Calculated properties

Crystal & Symmetry & Theory & Excess of the least direct gap over the band gap by DD-r2SCANH [eV] \\
\hline
Si₇C₇H₉ & #12 & DD-r2SCANH & 0.00 \\
NaAcN2H2 & Cm & DD-r2SCANH with spin-orbit coupling & 0.31 \\
Zn3Se2S & Cmc21 & DD-r2SCANH with spin-orbit coupling & 0.00 \\
LaNbO₄ & #36 & DD-r2SCANH with spin-orbit coupling & 0.18 \\
KZnHTe & P63mc & DD-r2SCANH with spin-orbit coupling & 0.00 \\
V₂W₂O₁₁ & #2 & DD-r2SCANH with spin-orbit coupling & 0.11 \\
Be2TeSe & Pna21 & DD-r2SCANH with spin-orbit coupling & 0.03 \\
GaAl₅Sb₂As₄ & #115 & DD-r2SCANH with spin-orbit coupling & 0.03 \\
Cs₂K₅SbTe₂ & #139 & DD-r2SCANH with spin-orbit coupling & 0.00 \\
ZnBe3Se4 & Cm & DD-r2SCANH with spin-orbit coupling & 0.35 \\
Al₃TaN₄ & #194 & DD-r2SCANH with spin-orbit coupling & 0.07 \\
AlRhO3 & R3c & DD-r2SCANH with spin-orbit coupling & 0.10 \\